Calculated properties

Crystal  Symmetry  Method  Result
Cu7S4  Pnma  r²SCAN  ε2 at 0.5 eV excluding the intraband (Drude) term 13; ε2 at 0.75 eV excluding the intraband (Drude) term 6.1; ε2 at 1 eV excluding the intraband (Drude) term 4.2; ε2 at 1.25 eV excluding the intraband (Drude) term 3.2; ε2 at 1.5 eV excluding the intraband (Drude) term 1.6; ε2 at 2 eV excluding the intraband (Drude) term 2.0
Ca2CuSi3  Fmmm  r²SCAN  ε2 at 3 eV excluding the intraband (Drude) term 12; ε2 at 5 eV excluding the intraband (Drude) term 7.3
Ca3Au8Bi  P3m1  r²SCAN  ε2 at 3 eV excluding the intraband (Drude) term 8.5; ε2 at 5 eV excluding the intraband (Drude) term 5.8
Rh4CuGe2  R-3m  r²SCAN  ε2 at 0.5 eV excluding the intraband (Drude) term 62; ε2 at 0.75 eV excluding the intraband (Drude) term 32; ε2 at 1 eV excluding the intraband (Drude) term 26; ε2 at 1.25 eV excluding the intraband (Drude) term 18; ε2 at 1.5 eV excluding the intraband (Drude) term 15; ε2 at 2 eV excluding the intraband (Drude) term 17
TiPd5In4  P4/mmm  r²SCAN  ε2 at 0.5 eV excluding the intraband (Drude) term 56; ε2 at 0.75 eV excluding the intraband (Drude) term 51; ε2 at 1 eV excluding the intraband (Drude) term 53; ε2 at 1.25 eV excluding the intraband (Drude) term 33; ε2 at 1.5 eV excluding the intraband (Drude) term 15; ε2 at 2 eV excluding the intraband (Drude) term 13
Pd8Si  I4/mmm  r²SCAN  ε2 at 3 eV excluding the intraband (Drude) term 10; ε2 at 5 eV excluding the intraband (Drude) term 5.6
YPd2GaSi  P4/nmm  r²SCAN  ε2 at 0.5 eV excluding the intraband (Drude) term 103; ε2 at 0.75 eV excluding the intraband (Drude) term 46; ε2 at 1 eV excluding the intraband (Drude) term 24; ε2 at 1.25 eV excluding the intraband (Drude) term 16; ε2 at 1.5 eV excluding the intraband (Drude) term 14; ε2 at 2 eV excluding the intraband (Drude) term 9.9
Y2Rh5SiB2  P4/mbm  r²SCAN  ε2 at 3 eV excluding the intraband (Drude) term 13; ε2 at 5 eV excluding the intraband (Drude) term 11
YMg11Cu  C2/m  r²SCAN  ε2 at 0.5 eV excluding the intraband (Drude) term 120; ε2 at 0.75 eV excluding the intraband (Drude) term 69; ε2 at 1 eV excluding the intraband (Drude) term 48; ε2 at 1.25 eV excluding the intraband (Drude) term 40; ε2 at 1.5 eV excluding the intraband (Drude) term 35; ε2 at 2 eV excluding the intraband (Drude) term 23
Sr3Ag8In3  Immm  r²SCAN  ε2 at 3 eV excluding the intraband (Drude) term 4.5; ε2 at 5 eV excluding the intraband (Drude) term 3.5
BaCu2Ga  R-3m  r²SCAN  ε2 at 0.5 eV excluding the intraband (Drude) term 28; ε2 at 0.75 eV excluding the intraband (Drude) term 23; ε2 at 1 eV excluding the intraband (Drude) term 20; ε2 at 1.25 eV excluding the intraband (Drude) term 13; ε2 at 1.5 eV excluding the intraband (Drude) term 10; ε2 at 2 eV excluding the intraband (Drude) term 12
Sr2Ag4ZnAl3  P-4m2  r²SCAN  ε2 at 0.5 eV excluding the intraband (Drude) term 75; ε2 at 0.75 eV excluding the intraband (Drude) term 45; ε2 at 1 eV excluding the intraband (Drude) term 31; ε2 at 1.25 eV excluding the intraband (Drude) term 27; ε2 at 1.5 eV excluding the intraband (Drude) term 18; ε2 at 2 eV excluding the intraband (Drude) term 13
Nb8Ir  Fmmm  r²SCAN  ε2 at 0.5 eV excluding the intraband (Drude) term 97; ε2 at 0.75 eV excluding the intraband (Drude) term 73; ε2 at 1 eV excluding the intraband (Drude) term 49; ε2 at 1.25 eV excluding the intraband (Drude) term 37; ε2 at 1.5 eV excluding the intraband (Drude) term 35; ε2 at 2 eV excluding the intraband (Drude) term 33
Sc3Cu2Ga4  C2/m  r²SCAN  ε2 at 3 eV excluding the intraband (Drude) term 13; ε2 at 5 eV excluding the intraband (Drude) term 11
Ta4Nb3Pd  P4/mmm  r²SCAN  ε2 at 3 eV excluding the intraband (Drude) term 15; ε2 at 5 eV excluding the intraband (Drude) term 17
Sc2NiGe2  P4/mbm  r²SCAN  ε2 at 0.5 eV excluding the intraband (Drude) term 44; ε2 at 0.75 eV excluding the intraband (Drude) term 28; ε2 at 1 eV excluding the intraband (Drude) term 27; ε2 at 1.25 eV excluding the intraband (Drude) term 20; ε2 at 1.5 eV excluding the intraband (Drude) term 20; ε2 at 2 eV excluding the intraband (Drude) term 21
FeCoAl2  Pmma  r²SCAN  ε2 at 3 eV excluding the intraband (Drude) term 10; ε2 at 5 eV excluding the intraband (Drude) term 9.0
LaMg2Pd2Sn2  R-3m  r²SCAN  ε2 at 0.5 eV excluding the intraband (Drude) term 50; ε2 at 0.75 eV excluding the intraband (Drude) term 43; ε2 at 1 eV excluding the intraband (Drude) term 22; ε2 at 1.25 eV excluding the intraband (Drude) term 13; ε2 at 1.5 eV excluding the intraband (Drude) term 9.0; ε2 at 2 eV excluding the intraband (Drude) term 9.8
Pd9Cu2Sb  P4/mmm  r²SCAN  ε2 at 3 eV excluding the intraband (Drude) term 11; ε2 at 5 eV excluding the intraband (Drude) term 5.8
cubic Laves phase LuCo2  Fd-3m  r²SCAN  ε2 at 0.5 eV excluding the intraband (Drude) term 29; ε2 at 0.75 eV excluding the intraband (Drude) term 27; ε2 at 1 eV excluding the intraband (Drude) term 57; ε2 at 1.25 eV excluding the intraband (Drude) term 44; ε2 at 1.5 eV excluding the intraband (Drude) term 36; ε2 at 2 eV excluding the intraband (Drude) term 23
LaY2Ga  P4/mmm  r²SCAN  ε2 at 3 eV excluding the intraband (Drude) term 12; ε2 at 5 eV excluding the intraband (Drude) term 4.5
La2Ir2Ga  C2/c  r²SCAN  ε2 at 3 eV excluding the intraband (Drude) term 17; ε2 at 5 eV excluding the intraband (Drude) term 8.7
Sr2La4Sb3N2  I4/mmm  r²SCAN+rVV10  ε2 at 0.5 eV excluding the intraband (Drude) term 5.1; ε2 at 0.75 eV excluding the intraband (Drude) term 1.6; ε2 at 1 eV excluding the intraband (Drude) term 0.45; ε2 at 1.25 eV excluding the intraband (Drude) term 2.9; ε2 at 1.5 eV excluding the intraband (Drude) term 6.6; ε2 at 2 eV excluding the intraband (Drude) term 5.1
Sc2Rh5Ge  Pbam  r²SCAN  ε2 at 3 eV excluding the intraband (Drude) term 18; ε2 at 5 eV excluding the intraband (Drude) term 11
MgPdPt  P63/mmc  r²SCAN  ε2 at 0.5 eV excluding the intraband (Drude) term 66; ε2 at 0.75 eV excluding the intraband (Drude) term 46; ε2 at 1 eV excluding the intraband (Drude) term 38; ε2 at 1.25 eV excluding the intraband (Drude) term 26; ε2 at 1.5 eV excluding the intraband (Drude) term 19; ε2 at 2 eV excluding the intraband (Drude) term 19
YPt3O6  Cmmm  r²SCAN  ε2 at 0.5 eV excluding the intraband (Drude) term 0.20; ε2 at 0.75 eV excluding the intraband (Drude) term 0.21; ε2 at 1 eV excluding the intraband (Drude) term 0.91; ε2 at 1.25 eV excluding the intraband (Drude) term 6.8; ε2 at 1.5 eV excluding the intraband (Drude) term 4.3; ε2 at 2 eV excluding the intraband (Drude) term 6.7
PdPt4S8  R-3m  r²SCAN  ε2 at 0.5 eV excluding the intraband (Drude) term 18; ε2 at 0.75 eV excluding the intraband (Drude) term 18; ε2 at 1 eV excluding the intraband (Drude) term 22; ε2 at 1.25 eV excluding the intraband (Drude) term 16; ε2 at 1.5 eV excluding the intraband (Drude) term 12; ε2 at 2 eV excluding the intraband (Drude) term 11
Cu2PdGe  Fmmm  r²SCAN  ε2 at 3 eV excluding the intraband (Drude) term 9.7; ε2 at 5 eV excluding the intraband (Drude) term 7.7
Mg12RuIn6  R-3  r²SCAN  ε2 at 3 eV excluding the intraband (Drude) term 10; ε2 at 5 eV excluding the intraband (Drude) term 2.2
SnAs2  Pa-3  r²SCAN+rVV10  ε2 at 0.5 eV excluding the intraband (Drude) term 32; ε2 at 0.75 eV excluding the intraband (Drude) term 19; ε2 at 1 eV excluding the intraband (Drude) term 14; ε2 at 1.25 eV excluding the intraband (Drude) term 12; ε2 at 1.5 eV excluding the intraband (Drude) term 15; ε2 at 2 eV excluding the intraband (Drude) term 24
LaRh2P2  P4/nmm  r²SCAN  ε2 at 3 eV excluding the intraband (Drude) term 13; ε2 at 5 eV excluding the intraband (Drude) term 9.5
LaCuAgSn2  I-4m2  r²SCAN  ε2 at 0.5 eV excluding the intraband (Drude) term 19; ε2 at 0.75 eV excluding the intraband (Drude) term 31; ε2 at 1 eV excluding the intraband (Drude) term 36; ε2 at 1.25 eV excluding the intraband (Drude) term 24; ε2 at 1.5 eV excluding the intraband (Drude) term 18; ε2 at 2 eV excluding the intraband (Drude) term 18